formula & space group & case & lab value & method & result \\
\hline
TlBiCd3Te5 & R3m & - & - & r2SCAN+rVV10 & density ρ 6.57 g/cm^3; cohesive energy 2.55 eV per atom \\
Cd1 Lu2 & P6_3/mmc & - & - & DFT (r2SCAN) & density ρ 9.96 g/cm^3; E_hull (compound itself excluded from the hull) 12 meV per atom; cohesive energy 3.45 eV per atom; density of states at the Fermi level 0.36 per eV per atom \\
MgNiO2 & P4/mmm & - & - & r2SCAN+U & density ρ 5.20 g/cm^3; E_hull (compound itself excluded from the hull) -5 meV per atom \\
NaMn2SbTe & I41md & - & - & DFT (r2SCAN) & density ρ 4.60 g/cm^3; cohesive energy 3.03 eV per atom \\
Cr1 O6 V5 & R-3m & - & - & r2SCAN+U & density ρ 5.19 g/cm^3; E_hull (compound itself excluded from the hull) 79 meV per atom; density of states at the Fermi level 0.19 per eV per atom \\
Co2 Mn3 O8 & R3m & - & Co2 Mn3 O8 (orthorhombic, Pmn21): density = 5.13 g/cm³ & r2SCAN+U & density ρ 4.86 g/cm^3 \\
Ba1 Ga1 Ge1 H1 & P3m1 & - & - & DFT (r2SCAN) & density ρ 5.47 g/cm^3; E_hull (compound itself excluded from the hull) -32 meV per atom; cohesive energy 3.39 eV per atom \\
B10 C2 V5 & Amm2 & - & - & DFT (r2SCAN) & density ρ 4.77 g/cm^3; E_hull (compound itself excluded from the hull) 155 meV per atom; cohesive energy 6.44 eV per atom; density of states at the Fermi level 0.33 per eV per atom \\
Nb1 Sb1 & P6_3/mmc & - & - & DFT (r2SCAN) & density ρ 8.42 g/cm^3; E_hull (compound itself excluded from the hull) 157 meV per atom; cohesive energy 4.69 eV per atom; density of states at the Fermi level 0.42 per eV per atom \\
Cd1 Co1 O3 & Pnma & - & - & DFT (r2SCAN) & density ρ 7.32 g/cm^3; E_hull (compound itself excluded from the hull) 149 meV per atom; cohesive energy 3.91 eV per atom \\
Hg4 K1 & I4/mmm & non-spin-polarized & - & DFT (r2SCAN) & density ρ 9.08 g/cm^3; cohesive energy 0.74 eV per atom; density of states at the Fermi level 0.42 per eV per atom \\
F4 Mo1 N2 Re1 & Imm2 & - & - & r2SCAN+U & density ρ 5.07 g/cm^3; E_hull (compound itself excluded from the hull) 150 meV per atom \\